Computed values

FeSb3 (space group Im-3), neutral vacant Fe site (VFe), supercell of 32 atoms by GGA-PBE -> electronic density of states near the Fermi level (within about 0.4 eV) 0.719 states/eV per atom, spin polarisation in the vicinity of the Fermi level -44.59 %, net spin magnetisation per cell 4.846 Bohr magnetons, maximum site-projected spin moment 1.010 Bohr magnetons
Ge3Sn (space group P3m1) by GGA-PBE -> electronic density of states near the Fermi level (within about 0.4 eV) 0.115 states/eV per atom
Ta2WC3 (space group P2_1/m), neutral vacant W site (VW), supercell of 24 atoms by GGA-PBE -> electronic density of states near the Fermi level (within about 0.4 eV) 0.290 states/eV per atom
SrIrO3 (space group Cmcm), neutral Sr vacancy, 30-atom cell by GGA-PBE (remark: doubtful) -> electronic density of states near the Fermi level (within about 0.4 eV) 0.556 states/eV per atom
YSc3B8 (space group P6/mmm), neutral Sc vacancy, 24-atom cell by r²SCAN -> electronic density of states near the Fermi level (within about 0.4 eV) 0.233 states/eV per atom
dhcp Al, neutral Al self-interstitial (Al_i), supercell of 36 atoms by GGA-PBEsol -> electronic density of states near the Fermi level (within about 0.4 eV) 0.396 states/eV per atom
TiSe2, Bi substituting for Ti in a sheet, 8.33% Bi by r2SCAN+rVV10 -> electronic density of states near the Fermi level (within about 0.4 eV) 0.183 states/eV per atom
Si2GeC (space group P-4m2), neutral antisite Si on the Ge sublattice (SiGe), supercell of 32 atoms by DFT-LDA -> electronic density of states near the Fermi level (within about 0.4 eV) 0.158 states/eV per atom